First-principles data

Formula; Theory; Remark; Result
Fe/W(211) (single adatom); transition-state theory on r2SCAN+rVV10 with PBEsol's prefactor; "this method missed its lab check on barriers; the slab's magnetism may be an artefact; the prefactor is assumed, and may be tenfold off"; "single-path rate of place exchange between adatom and surface atom at 25 °C 5.7e-25 s⁻¹; single-path rate of place exchange between adatom and surface atom at 100 °C 1.4e-17 s⁻¹; single-path rate of place exchange between adatom and surface atom at 250 °C 3.5e-09 s⁻¹; single-path rate of place exchange between adatom and surface atom at 400 °C 0.00016 s⁻¹"
a single Co adatom on Al(111) with Ru in a quarter of its top layer; transition-state theory on r2SCAN+rVV10; "not checked against measurements; a lower site may have been missed; the adatom is metastable, as it's lower once it enters or rearranges the surface; functionals disagree on its spin; the added element's arrangement is assumed; the prefactor is assumed, and may be tenfold off; only a scale, as the barrier is under 3 kT"; "single-path rate of place exchange between adatom and surface atom at 100 °C 5.7e+11 s⁻¹; single-path rate of place exchange between adatom and surface atom at 250 °C 1.7e+12 s⁻¹; single-path rate of place exchange between adatom and surface atom at 400 °C 3.3e+12 s⁻¹"
one Pt ad-atom on Pt(111) covered by 1.0 ML of pseudomorphic Cu; transition-state theory on RPBE; "not checked against measurements; the added element's arrangement is assumed; the prefactor is assumed, and may be tenfold off"; "single-path rate of place exchange between adatom and surface atom at 25 °C 10000 s⁻¹; single-path rate of place exchange between adatom and surface atom at 100 °C 760000 s⁻¹; single-path rate of place exchange between adatom and surface atom at 250 °C 1.1e+08 s⁻¹; single-path rate of place exchange between adatom and surface atom at 400 °C 1.8e+09 s⁻¹"
a single Sb adatom on Mo(100); transition-state theory on RPBE with PBEsol's prefactor; "the same calculation in r2SCAN+rVV10 missed its lab check on barriers; probably depends on the cell's size; the prefactor is assumed, and may be tenfold off"; "single-path rate of place exchange between adatom and surface atom at 25 °C 2.8e-14 s⁻¹; single-path rate of place exchange between adatom and surface atom at 100 °C 5e-09 s⁻¹; single-path rate of place exchange between adatom and surface atom at 250 °C 0.0049 s⁻¹; single-path rate of place exchange between adatom and surface atom at 400 °C 10 s⁻¹"